DFT results

At the r²SCAN+rVV10 level, Na2TlGaSe4 [I-42m] shows an electron DOS effective mass of 1.5 mₑ, a 300 K effective density of conduction-band states N$_{C}$ of 4.5e+19 cm⁻³, an energy difference between the first and second conduction bands of 1.83 eV, an effective mass of holes of 0.79 mₑ, a hole DOS mass m$_{dh}$ of 2.3 mₑ and a N$_{v}$ at 300 K of 8.8e+19 cm⁻³.

According to r²SCAN+U+rVV10, MnCl$_{2}$·H$_{2}$O [Pnma, No. 62] has an electron DOS effective mass of 4.4 mₑ, a 300 K effective density of conduction-band states N$_{C}$ of 2.4e+20 cm⁻³, a separation between the lowest conduction band and the next one of the same spin of 0.23 eV, an effective mass of holes of 2.0 mₑ, a hole DOS mass m$_{dh}$ of 4.9 mₑ and a N$_{v}$ at 300 K of 2.7e+20 cm⁻³.